r2SCAN meta-GGA run on LaRuSn2 [Cmcm, No. 63] finished: volume-normalised absorption cross-section of a small spherical particle in water over 400–700 nm = 14 μm²/μm³, volume-normalised absorption cross-section of a small spherical particle in water over 700–1350 nm = 4.7 μm²/μm³
r2SCAN meta-GGA run on Sc6GeSi2Se3 [C2/m] finished: ε2 at 3 eV excluding the intraband (Drude) term = 10, ε2 at 5 eV excluding the intraband (Drude) term = 7.8
r2SCAN meta-GGA run on La6N2Se3S [C2/m, No. 12] finished: La 5d electron count per atom (filled states) = 1.7, band center ε_5d − EF of occupied La states = -2.79 eV, La 4f electron count per atom (filled states) = 0.2, band center ε_4f − EF of occupied La states = -2.45 eV, N 2p electron count per atom (filled states) = 4.0, band center ε_2p − EF of occupied N states = -2.81 eV
r2SCAN+rVV10 run on La6PtP2S3 [C2/m] finished: net spin moment = 0.03 μB per atom
HSE06 hybrid DFT run on Cs2Au2SnS4 [Fddd, No. 70] finished: computed energy band gap = 2.99 eV
r2SCAN+rVV10 run on HgGaSbTe [R3m, No. 160] finished: reflectivity for light of wavelength 450 nm = 37 %, reflectivity for light of wavelength 550 nm = 39 %, reflectivity for light of wavelength 633 nm = 42 %, reflectivity for light of wavelength 650 nm = 43 %
r2SCAN meta-GGA run on SrBiO2Cl [Cmcm] finished: Bi 6s electron count per atom (filled states) = 1.6, Bi 6s-band center vs. VBM (occupied states) = -8.08 eV, Bi 6p electron count per atom (filled states) = 1.5, Bi 6p-band center vs. VBM (occupied states) = -3.00 eV, O 2p electron count per atom (filled states) = 5.1, O 2p-band center vs. VBM (occupied states) = -1.93 eV
r2SCAN+rVV10 run on Hf2TaTe6 [C2/m, No. 12] finished: minimum Ta–Te interatomic distance = 2.81 Å, minimum Hf–Te interatomic distance = 2.86 Å
r2SCAN meta-GGA run on PdSnSb [P21/c, No. 14] finished: color coordinate L* = 81, CIELAB a* = 2, color parameter b* = -2, CIE 1976 a,b chroma = 2
r2SCAN meta-GGA run on Ba2Pd5As4 [Fmmm, No. 69] finished: ρλ along the worst axis = 28.1 ×10⁻¹⁶ Ω m²
r2SCAN meta-GGA run on Sr2Rh3Pt [R-3m, No. 166] finished: ρλ along the worst axis = 13.4 ×10⁻¹⁶ Ω m², current spin polarization = 7 %
r2SCAN+SOC run on KMnTe2 [I-4m2] finished: MAE/V = -0.89 MJ/m³, MCA energy = -0.72 meV per magnetic atom, spin magnetisation = 0.36 T
r2SCAN meta-GGA run on hafnium diarsenide [I4/mcm, No. 140] finished: ε2 at 0.5 eV excluding the intraband (Drude) term = 0.02, ε2 at 0.75 eV excluding the intraband (Drude) term = 2.5, ε2 at 1 eV excluding the intraband (Drude) term = 12, ε2 at 1.25 eV excluding the intraband (Drude) term = 13, ε2 at 1.5 eV excluding the intraband (Drude) term = 11, ε2 at 2 eV excluding the intraband (Drude) term = 14
r2SCAN meta-GGA run on Sc4NiCu2Ga [R-3m, No. 166] finished: mean Bader basin volume V_Bader of Sc = 11.5 Å³, mean Bader basin volume V_Bader of Ni = 23.1 Å³, mean Bader basin volume V_Bader of Cu = 21.3 Å³, mean Bader basin volume V_Bader of Ga = 24.6 Å³
r2SCAN meta-GGA run on Ag4GeO5 [I4] finished: mean atomic volume = 13.0 Å³ per atom
r2SCAN meta-GGA run on cobalt monophosphide [Pnma, No. 62] finished: Co 3d electron count per atom (filled states) = 8.0, band center ε_3d − EF of occupied Co states = -2.77 eV, P 3p electron count per atom (filled states) = 3.6, band center ε_3p − EF of occupied P states = -5.55 eV